a perfect crystal of fcc Cu, pulled normal to (335) at 0 K with the lateral lattice held and no shear, in its smallest cell, which allows no slip, tension positive / r2SCAN / normal stress at 18% strain: 23.0 GPa / normal stress at 21% strain: 23.5 GPa / normal stress at 22.5% strain: 23.5 GPa / normal stress at 23.25% strain: 23.5 GPa / normal stress at 24% strain: 23.5 GPa / normal stress at 27% strain: 23.0 GPa